* CsNaHgSe2 (I-4m2, no. 119): DFT (PBEsol) E_f -0.83 eV/atom
* PbSnS2 (R-3m, no. 166): DFT (PBEsol) mean atomic volume 24.7 Å³/atom
* ordered Na2AgP0.5Sb0.5 (Amm2, no. 38): r2SCAN meta-GGA mean atomic volume 23.9 Å³/atom
* InAl2N3 (I-4m2, no. 119): r2SCAN meta-GGA lowest zone-center optical phonon frequency (negative if imaginary) 161.0 cm⁻¹, orientation-averaged phonon thermal conductivity at room temperature 98.66 W m-1 K-1, phonon thermal conductivity perpendicular to the c-axis at room temperature 121.0 W m-1 K-1, average lattice thermal conductivity of the isotopically pure crystal at room temperature 99.33 W m-1 K-1
* Li2MgC2O6 (R-3m, no. 166): HSE06 hybrid DFT E_f -1.92 eV/atom
* InHCl (Immm, no. 71): r2SCAN meta-GGA (remark: doubtful: it relaxed to a cell whose proportions differ from the given one's by over 8%; without LO-TO splitting) highest-frequency Γ mode without LO–TO splitting 4438 cm⁻¹
* Ti2Nb2N3 (I4/mmm, no. 139): HSE06 hybrid DFT E_f -1.44 eV/atom
* NbTi5C6 (P-3m1, no. 164), +3% uniaxial strain along [0001], other dimensions held: HSE06 hybrid DFT calculated Eg 0.00 eV
* chalcopyrite CuInTe2: r2SCAN meta-GGA (remark: without LO-TO splitting) highest-frequency Γ mode without LO–TO splitting 170 cm⁻¹
* Zr3Ti3Ge2As (P-62m, no. 189), +1% biaxial strain in the (0001) plane: r2SCAN meta-GGA mean atomic volume 18.1 Å³/atom
* Rb2CaMgSb2 (P-4m2): DFT (PBEsol) (remark: without LO-TO splitting) highest-frequency Γ mode without LO–TO splitting 219 cm⁻¹
* Ti4TaIr3 (I4/mmm, no. 139): PET-OMat-S (machine-learned potential) bulk modulus K 199 GPa
* sphalerite ZnSe, at 1 GPa: r2SCAN meta-GGA calculated Eg (direct) 1.932 eV; vs experimental value: ZnSe (F-43m) at ambient pressure: band gap = 2.6 eV (300 K)
* Al2SSe2 (Imm2): r2SCAN+D3(BJ) (remark: without LO-TO splitting) highest-frequency Γ mode without LO–TO splitting 497 cm⁻¹
* ordered Sc0.5Al0.5N (R3m, no. 160), -1% biaxial strain in the (11-20) plane: PBEsol on HSE06 bands + spin-orbit coupling direction-averaged μe at room temperature 39.15 cm2/V·s, mean μe in the strained plane at room temperature 42.20 cm2/V·s, electron mobility μ⊥ (perpendicular to the strained plane, T = 300 K) 33.03 cm2/V·s
* MnP-type NiSi (Pnma), +1.5% uniaxial strain along [010]: r2SCAN meta-GGA intrinsic resistivity at 300 K 8.7 μΩ-cm; vs experimental value: NiSi (Pnma): resistivity = 20.3 μΩ cm (bulk material, depends strongly on preparation)